formula & symmetry & theory & result \\
\hline
Br$_{16}$Cd$_3$Zn$_5$ & C2 & r²SCAN with spin-orbit coupling & relative weight of the Rashba component in the r2SCAN conduction-band-edge spin texture 0.00 %; ΔE$_{valley}$ (VBM, r2SCAN) 0.000 meV \\
IrLiSnZr & F$\bar{4}$3m & r²SCAN with spin-orbit coupling & relative weight of the Rashba component in the r2SCAN conduction-band-edge spin texture 0.00 %; single-axis share of the spin texture at the conduction band minimum in r²SCAN 50 %; r²SCAN-calculated overall uniaxial share of spin polarisation at the conduction band edge 33 %; ΔE$_{valley}$ (VBM, r2SCAN) 0.000 meV \\
CsHgSb & I4/mmm & r²SCAN with spin-orbit coupling & relative weight of the Rashba component in the r2SCAN conduction-band-edge spin texture 0.00 %; ΔE$_{valley}$ (VBM, r2SCAN) 0.000 meV \\
BeCd$_2$HgTe$_4$ & P$\bar{4}$m2 & r²SCAN with spin-orbit coupling & relative weight of the Rashba component in the r2SCAN conduction-band-edge spin texture 0.00 %; single-axis share of the spin texture at the conduction band minimum in r²SCAN 50 %; r²SCAN-calculated overall uniaxial share of spin polarisation at the conduction band edge 50 %; ΔE$_{valley}$ (VBM, r2SCAN) 0.000 meV \\